Simulation summary

Calculations on a Zn atom (neighbours O at 1.92, 1.95 and 1.97 Å; H at 1.71 Å; nearest metal In at 2.90 Å; 1.71 Å from the defect) at interstitial H (charge -1; as H on metal; nearest metals Zn at 1.7 Å, In at 1.9 Å, Ga at 2.9 Å, In at 3.1 Å and Ga at 3.5 Å) in a-InGaZnO4 (cooling rate 270 K/ps) with LAK ΔSCF on r2SCAN geometries (remark: not checked against measurements; a learned potential made the glass; usually not the lowest form at this charge; includes a lasting rearrangement of the glass; without the cell's charged background, about 0.2 eV higher per unit of positive charge) yield a Zn 2p core-level binding energy shift relative to the Zn average in the defect-free film of -0.41 eV.